First-principles data

Formula; Space group; Functional; Remark; Result
rhombohedral Ag3BO3; R-3c, rhombohedral; r²SCAN; -; "upper limit of the phonon spectrum 1289 1/cm; highest long-wavelength LO phonon frequency ω_LO 1289 1/cm; first moment of the normalized phonon density of states 365 1/cm; θ_D (from mean phonon frequency) 701 K; largest phonon DOS gap 264 1/cm; zero-point energy (ZPE) 68.0 meV atom⁻¹"
BiCoSbO6; P42nm; r²SCAN+U; may be too low, without LO-TO splitting; upper limit of the phonon spectrum 730 1/cm